BiGaZn2O6 (R3) | rSCAN (remark: doubtful: it includes the strain energy of another functional's geometry) | ΔE_f -1.5 eV atom⁻¹
Os3Ti2P2 (R3m) | r2SCAN | ΔE_f -0.5 eV atom⁻¹
NbSrNO2 (P4mm) | PBEsol | ΔE_f -2.4 eV atom⁻¹
Y2La2GePTe2 (P2/m) | optPBE-vdW | ΔE_f -1.5 eV atom⁻¹